Calculated properties

The reaction N-TiBr3* + NH3 → N-TiBr2(NH2)* + HBr (co-reactant's ligand exchange; following N-H* + TiBr4 → N-TiBr3* + HBr; the grafted Ti is bonded to one N and two NH of the surface) on TiN(111) surface with every next-layer N site occupied by NH (cell cross-section 0.93 nm² parallel to the surface) was studied in r2SCAN+rVV10, where its d(Ti-N) of the new bond, product equals 1.89 Å and its d(H-N) of the new bond, product equals 1.02 Å.